Simulation summary

## ScCu4P2 (space group P42/mnm), neutral P vacancy, 28-atom cell
HISS results
density of states within about 0.4 eV of the Fermi energy: 0.216 states/eV per atom

## Ta6Zn7 intermetallic (space group R-3m, no. 166)
DFT-HSE06 results
density of states within about 0.4 eV of the Fermi energy: 0.367 states/eV per atom

## Mg2TiPd9 intermetallic (space group P4/mmm, no. 123), neutral Ti-on-Pd antisite (site 1 of 4), calculated in a cell of 48 atoms
DFT-HSE06 results
density of states within about 0.4 eV of the Fermi energy: 0.444 states/eV per atom

## LaAuCu4 intermetallic (space group F-43m, no. 216)
DFT (LDA) results
density of states within about 0.4 eV of the Fermi energy: 0.467 states/eV per atom

## In4Al2N5As (space group Cm, no. 8)
DFT-r2SCAN results
density of states within about 0.4 eV of the Fermi energy: 0.065 states/eV per atom

## Ca2Pt3InAl4 intermetallic (space group P-4m2, no. 115), Y at the Ca position, Y doping level: 25%
DFT-PBEsol results
density of states within about 0.4 eV of the Fermi energy: 0.498 states/eV per atom

## L12 TiAl3 (space group Pm-3m, no. 221)
BEEF-vdW results
density of states within about 0.4 eV of the Fermi energy: 0.560 states/eV per atom

## Ca3YAu4 intermetallic (space group Im-3m, no. 229)
BEEF-vdW results
density of states within about 0.4 eV of the Fermi energy: 0.660 states/eV per atom